Simulation summary

BaZnP, film with its surfaces parallel to the (010) planes, thickness: approx. 12 Å, indexing: ordered cell
functional: HSEsol
remark: doubtful: this k-mesh is coarse for a metal
EA: 2.49 eV

SrY2Te4 (Cmcm), (110) surface, 8.3 Å film
functional: PBEsol
EA: 3.73 eV

MgCd₂Cl₆, neutral missing Cl atom (next to 1 Cd and 2 Mg) in a sheet, 27-atom supercell
functional: MS1
remark: doubtful
EA: 4.25 eV

InI₂(001) slab (Pnna, no. 52), d_slab = 16.6 Å
functional: SG4
EA: 3.96 eV

Ag₂GeTe₃(100) slab (Imm2, no. 44), d_slab = 8.9 Å
functional: MS0
EA: 4.46 eV

CdGeTeO₆(11-20) slab (P312, no. 149), d_slab = 7.6 Å
functional: mBEEF
EA: 6.53 eV

Ca₄O₃F₂(001) slab (C2/m, no. 12), d_slab = 14.3 Å
functional: r2SCAN
EA: 0.83 eV

AgNCO (P21/m), sheet, 2 layers
functional: r2SCAN+D3(BJ)
EA: 4.28 eV

Cd₂OSe(100) slab (Pnma, no. 62), d_slab = 6.0 Å
functional: HSE06
EA: 4.11 eV

MgHgTe₂(100) slab (Pmn2₁, no. 31), d_slab = 6.9 Å
functional: WC
EA: 3.51 eV

CaZrP2 (R3m), (11-20) surface, 5.7 Å film
functional: LDA
EA: 4.17 eV

Mg₂GeO₄(001) slab (Fddd, no. 70), d_slab = 13.5 Å
functional: rev-vdW-DF2
EA: 3.96 eV

TaIrO₄(100) slab (C2/m, no. 12), d_slab = 11.9 Å
functional: PBEsol
EA: 5.59 eV

Cd₃O₂Cl₂(010) slab (P2₁/c, no. 14), d_slab = 10.1 Å
functional: PBEsol
EA: 4.83 eV

CsYHgSe₃(110) slab (Cmcm, no. 63), d_slab = 12.2 Å
functional: PBEsol
EA: 3.27 eV

Rb₂AgNbS₄(100) slab (Fddd, no. 70), d_slab = 5.8 Å
functional: r2SCAN
EA: 3.47 eV

Ga₅PAs₃Sb(010) slab (Cm, no. 8), d_slab = 8.1 Å
functional: HISS+SOC
EA: 3.82 eV

CsNaTe(100) slab (P4/nmm, no. 129), d_slab = 10.5 Å
functional: HISS
EA: 1.48 eV

In₅PAs₄(100) slab (Imm2, no. 44), d_slab = 8.6 Å
functional: PBEsol
EA: 4.04 eV

BaOsF₆(11-20) slab (R-3, no. 148), d_slab = 11.2 Å
functional: r2SCAN
EA: 5.21 eV

PtTeSe4 (C2/m), sheet, 2 layers
functional: HSE06+D3(BJ)
EA: 4.85 eV

Ga4AlN2P3 (R3m), (11-20) surface, 5.4 Å film
functional: HSE06
EA: 4.20 eV

ScBr₃ (R-3, no. 148), two-dimensional crystal, 4-layer slab
functional: HSE06+D3
remark: doubtful: the cell may not be fully relaxed
EA: 3.66 eV

Ca₂ZrO₄(010) slab (Pbam, no. 55), d_slab = 9.8 Å
functional: HSE06
EA: 1.18 eV